Q: What does r²SCAN give for RuAs3O7 (space group C2221, no. 20)?
A: The formation energy is -1.05 eV per atom.

Q: What does r²SCAN give for the (201) surface of Ti3GeO8 (space group P2/m)?
A: The surface energy is 0.71 J/m².

Q: What does r²SCAN0 give for Na3Lu(PO4)2 (space group C2/m, no. 12)?
A: The formation energy is -2.82 eV per atom.

Task: estimate the r²SCAN result for AuCrSe2 (space group R-3m, no. 166).
Answer: net magnetic moment 0.00 μB per atom